HSE06 run on diamond cubic elemental silicon (Fd3̄m, #227), gold on a lattice site complexed with aluminum on a lattice site, charge 0, spin 1, about C3v symmetry, nucleus: Si with 3 Si at 2.34 to 2.37 Å and 1 Al at 2.43 Å, 4.05 Å from the atom with the most spin, mean of 3 alike (remark: the ground state is unsure; the isotropic part lacks core polarization) finished: Fermi-contact hyperfine coupling a for silicon-29 = -8.19 MHz, anisotropic part b of the silicon-29 hyperfine interaction (where A∥ = a + 2b) = -2.43 MHz